First-principles data

formula, system, functional, remark, result
fluorinated (-111) surface of monoclinic ZrO2 with 18.0 F atoms per nm², "ligand transfer F* + HCOOH → HCOO* + HF, which hands HCOO to a top Zr atom (originally bonded to 5 F and 3 O), surface unit cell of 1.33 nm²", ωB97M-V//r2SCAN+rVV10, "not checked against measurements; the starting site has a lower form; the surface is metastable, as it has a lower form", "adsorption energy before reaction (negative if bound) -1.24 eV; reaction energy (from the separated reactants to the adsorbed products, before desorption) -0.38 eV; reaction energy (from the separated reactants to the separated products, in the surface's lowest form found) -0.49 eV"
hydrogen-passivated Ge(100)-2×1 surface with one hydrogen atom on each dimer atom, "etch step (*Ge)2(*GeH)Ge(NH2) + HCl(g) → (*Ge)2GeCl(NH2) + *GeH2 (HCl breaking the Ge-Ge dimer bond), 1.28 nm² supercell", HSE06-D3(BJ)//r2SCAN+rVV10 with a ωB97M-V cluster correction, not checked against measurements; a proton is already shared or passed in the adsorbed state, adsorption energy before reaction (negative if bound) -0.92 eV
β-Si3N4(10-10) surface with 4.5 NH2 groups and 4.5 NH groups per nm², "etch step (*N)3Si(OH) + H2O(g) → (*N)2Si(OH)2 + *NH (H2O breaking the Si-N back bond, with a neighbouring group of the surface as the proton's relay), 1.32 nm² supercell", rev-vdW-DF2//r2SCAN+rVV10, not checked against measurements, "adsorption energy before reaction (negative if bound) -0.59 eV; reaction energy (from the separated reactants to the product) -0.24 eV; reaction energy (from the separated reactants to the product, at the best site found) -0.38 eV"
Ge(001)-2x1:H, "reaction SiH2Cl2(g) + H* → SiHCl2* + H2(g) (exchange with a surface group; the two bonds swap partners) at a surface Sn atom next to Ge, surface cell area 2.56 nm²", HSE06-D3(BJ)//r2SCAN+rVV10, not checked against measurements, "adsorption energy before reaction (negative if bound) -0.40 eV; reaction energy (from the separated reactants to the separated products) -0.58 eV; reaction energy (from the separated reactants to the adsorbed products, before desorption) -0.66 eV; desorption energy of the gaseous product 0.08 eV"
"hydroxylated m-HfO2(-111) (2.3 terminal OH nm⁻², 2.3 bridging OH nm⁻²)", "reaction O-H* + GeF4 → O-GeF3* + HF (first ligand exchange), 1.31 nm² surface cell", rev-vdW-DF2//r2SCAN+rVV10, not checked against measurements; other bonds change too, adsorption energy before reaction (negative if bound) -2.59 eV
unpassivated InAs(110) surface, "etch step CH3Cl(g) → CH3 (on 1 As) + Cl (on 1 In) (CH3Cl breaking its C-Cl bond), 1.57 nm² supercell", HSE06-D3(BJ)//r2SCAN+rVV10, not checked against measurements, adsorption energy before reaction (negative if bound) -0.58 eV; reaction energy (from the separated reactants to the product) -1.51 eV
otherwise H-terminated 4H-SiC(11-20), "reaction SiCl3CH3(g) → SiCl2CH3* + Cl* (dissociative adsorption; SiCl2CH3 goes to the C atom and Cl to the Si atom) at two bonded surface atoms (bare Si and bare C), 1.07 nm² surface cell", RPBE//r2SCAN+rVV10, not checked against measurements, adsorption energy before reaction (negative if bound) 0.22 eV; reaction energy (from the separated reactants to the product) 0.13 eV
Si(111):F with one F per top Si, "etch step (*Si)3Si• + PF5(g) → (*Si)3SiF + PF4(g) (the dangling bond taking F from PF5), surface unit cell of 1.15 nm²", RPBE//r2SCAN+rVV10, not checked against measurements; a structure isn't fully relaxed, "adsorption energy before reaction (negative if bound) 0.22 eV; reaction energy (from the separated reactants to the separated products) -0.35 eV; reaction energy (from the separated reactants to the adsorbed products, before desorption) -0.22 eV"
non-crystalline InGaZnO4 bearing 6.9 surface OH groups per nm², "reaction O-H* + Zr(NMe2)4 → O-Zr(NMe2)3* + HNMe2 (first ligand exchange), 1.16 nm² surface cell", r2SCAN+rVV10, not checked against measurements; crowded by its periodic images; one patch of a glass that a learned potential made, adsorption energy before reaction (negative if bound) -2.82 eV
clean GaP(110), "reaction Mg(C5H5)2(g) → MgC5H5* + C5H5* (dissociative adsorption; MgC5H5 goes to the Ga atom and C5H5 to the P atom) at two top atoms that face each other across a trough (bare Ga and bare P), 1.25 nm² cell", RPBE//r2SCAN+rVV10, not checked against measurements, adsorption energy before reaction (negative if bound) 0.28 eV; reaction energy (from the separated reactants to the product) 1.60 eV
pristine Ta(110) surface, "reaction HfCl4 → HfCl3* + Cl* (dissociative adsorption), surface cell area 1.23 nm²", RPBE//r2SCAN+rVV10, not checked against measurements, adsorption energy before reaction (negative if bound) -1.10 eV; reaction energy (from the separated reactants to the product) -1.16 eV
(100) surface of HfF4, "ligand transfer F* + AlCl(CH3)2 → Cl* + AlF(CH3)2, which hands Cl to a top Hf atom (originally bonded to 6 F; already with 1 Cl in place of as many F), surface unit cell of 1.52 nm²", RPBE//r2SCAN+rVV10, not checked against measurements, "adsorption energy before reaction (negative if bound) -0.40 eV; reaction energy (from the separated reactants to the separated products) 0.73 eV; reaction energy (from the separated reactants to the adsorbed products, before desorption) 0.08 eV; desorption energy of the gaseous product 0.66 eV"
hydroxylated α-Al2O3(0001) with 15.3 bridging OH per nm², "reaction O-H* + AsCl3 → O-AsCl2* + HCl (first ligand exchange), 1.37 nm² surface cell", HSE06-D3(BJ)//r2SCAN+rVV10, not checked against measurements, "adsorption energy before reaction (negative if bound) -0.95 eV; reaction energy (from the separated reactants to the separated products) -0.48 eV; reaction energy (from the separated reactants to the adsorbed products, before desorption) -1.03 eV; desorption energy of the gaseous product 0.55 eV"
"(0001) surface of InN, hydrogen-terminated away from the reaction site", "reaction SiH2Cl2(g) + NH2* → NH(SiH2Cl)* + HCl(g) (exchange with a surface group; the two bonds swap partners) at a surface In atom, 3/4 ML H, with an H-terminated In neighbour, 1.30 nm² supercell", r2SCAN+rVV10, not checked against measurements; the surface rearranged as it relaxed, "adsorption energy before reaction (negative if bound) -0.68 eV; reaction energy (from the separated reactants to the separated products) 0.03 eV; reaction energy (from the separated reactants to the adsorbed products, before desorption) -0.15 eV; desorption energy of the gaseous product 0.17 eV"
(0001) surface of LaF3, "ligand transfer F* + HBr → Br* + HF, which hands Br to a top La atom (originally bonded to 9 F), surface unit cell of 1.33 nm²", rev-vdW-DF2//r2SCAN+rVV10, not checked against measurements, "adsorption energy before reaction (negative if bound) -0.42 eV; reaction energy (from the separated reactants to the separated products) -0.15 eV; reaction energy (from the separated reactants to the adsorbed products, before desorption) -0.61 eV; desorption energy of the gaseous product 0.47 eV"
"hydroxylated anatase TiO2(001), with 4.7 terminal OH per nm²", "reaction O-H* + ZrCl4 → O-ZrCl3* + HCl (first ligand exchange), 1.28 nm² cell", rev-vdW-DF2//r2SCAN+rVV10, not checked against measurements, "adsorption energy before reaction (negative if bound) -1.05 eV; reaction energy (from the separated reactants to the separated products) -0.43 eV; reaction energy (from the separated reactants to the separated products, at the best site found) -0.58 eV"
OH-terminated β-Ga2O3(010) with 5.8 terminal OH/nm² plus 5.8 bridging OH/nm², "reaction O-Sn(OMe)3* + H2O → O-Sn(OH)(OMe)2* + MeOH (co-reactant's ligand exchange; following O-H* + Sn(OMe)4 → O-Sn(OMe)3* + MeOH; the grafted Sn is bonded to two O and one OH of the surface), surface cell area 1.37 nm²", rev-vdW-DF2//r2SCAN+rVV10, not checked against measurements, "adsorption energy before reaction (negative if bound) -0.64 eV; reaction energy (from the separated reactants to the separated products) -0.04 eV; reaction energy (from the separated reactants to the adsorbed products, before desorption) -0.36 eV; desorption energy of the gaseous product 0.33 eV"
C(100)-(2×1):H diamond with one H per dimer C, "etch step (*C)2(*CH)CH + H2O(g) → (*C)2CH(OH) + *CH2 (H2O breaking the C-C dimer bond), 1.01 nm² supercell", r2SCAN+rVV10, not checked against measurements, adsorption energy before reaction (negative if bound) -0.15 eV; reaction energy (from the separated reactants to the product) 1.60 eV
CoCl2(10-14) with a single CoCl2 unit added, "ligand transfer Cl* + Al(CH3)3 → CH3* + AlCl(CH3)2, which hands CH3 to the added Co atom (originally bonded to 4 Cl), surface unit cell of 1.49 nm²", HSE06-D3(BJ)//r2SCAN+rVV10, not checked against measurements, adsorption energy before reaction (negative if bound) -1.49 eV; reaction energy (from the separated reactants to the separated products) 0.13 eV
pristine W(110) surface, "reaction TiCl4 → TiCl3* + Cl* (dissociative adsorption), surface cell area 1.13 nm²", rev-vdW-DF2//r2SCAN+rVV10, not checked against measurements; a more strongly bound state lies off this path, adsorption energy before reaction (negative if bound) -3.18 eV
α-cristobalite SiO2(101) surface with a single-silanol density of 4.9 nm⁻², "reaction O-Sb(OEt)2* + Te(SiMe3)2 → O-Sb(OEt)(Te(SiMe3))* + SiMe3(OEt) (ligand swap with a co-reactant; following O-H* + Sb(OEt)3 → O-Sb(OEt)2* + EtOH; the grafted Sb is bonded to one O of the surface), surface cell area 1.63 nm²", HSE06-D3(BJ)//r2SCAN+rVV10, not checked against measurements, "adsorption energy before reaction (negative if bound) -0.93 eV; reaction energy (from the separated reactants to the separated products) -0.96 eV; reaction energy (from the separated reactants to the adsorbed products, before desorption) -0.84 eV"
"Si0.5Ge0.5(100)-(2×1), with one F on each dimer atom", "etch step (*Ge)2(*SiF)GeF + HF(g) → (*Ge)2GeF2 + *SiHF (HF breaking the Ge-Si dimer bond), 1.22 nm² cell", ωB97M-V//r2SCAN+rVV10, not checked against measurements; one random arrangement of the alloy, adsorption energy before reaction (negative if bound) -0.56 eV
bare Ti(0001), "reaction CoCp(CO)2 → Co(C5H5)(CO)* + CO* (dissociative adsorption), 1.19 nm² cell", RPBE//r2SCAN+rVV10, "not checked against measurements; its electronic state is in doubt; may bind too weakly, as it quenches the slab's magnetism in r2SCAN+rVV10; r2SCAN+rVV10's magnetism here may be an artefact", adsorption energy before reaction (negative if bound) -4.98 eV
GaN(0001):OH/H2O (3:1 over the surface Ga atoms), "reaction O-H* + AlMe3 → O-AlMe2* + CH4 (first ligand exchange), surface cell area 1.05 nm²", HSE06-D3(BJ)//r2SCAN+rVV10, not checked against measurements; other bonds change too; the polar slab has an unscreened field, adsorption energy before reaction (negative if bound) -1.40 eV